DFT results

With vdW-DF-cx, we obtain for the (100) surface of RuRh2Pt (I-4m2) (9.5 Å film) a calculated band gap of 0.00 eV.
Calculations on a substitutional N impurity at the O site (next to 2 Zr) in ordered PbZr₀.₅Ti₀.₅O₃ (Cm, no. 8) (substitution level 1/18) with HSE06 hybrid DFT yield a substitution energy of 5.25 eV.